Computed values

bare h-La2O3(0001), surface O atom (bonded to H and 3 La; donating an H bond to Cl; 0.4 Å above the adsorbate-free surface's top heavy atom) beside reacted HCl (split into Cl (on La) and H (on O)), coverage 0.83 per nm² by r2SCAN on r2SCAN+rVV10 geometries (remark: other products may be lower) → ground-state QTAIM charge of O -1.40 e
monoclinic hafnium(IV) oxide [P21/c], S–Sr complex (S_O–Sr_Hf), charge +2, on the O site with 3 Hf at 2.04 to 2.14 Å by DFT-r2SCAN → Bader partial charge q on one oxygen atom lying 1.6 Å from the defect center -1.28 e, Bader partial charge q on one oxygen atom lying 1.7 Å from the defect center -1.26 e, Bader partial charge q on one hafnium atom lying 2.6 Å from the defect center 2.57 e, ⟨q_Bader⟩ over 3 O atoms at 3.1 Å from the defect centre -1.33 e, Bader partial charge q on one oxygen atom lying 3.2 Å from the defect center -1.34 e, Bader partial charge q on one hafnium atom lying 3.3 Å from the defect center 2.58 e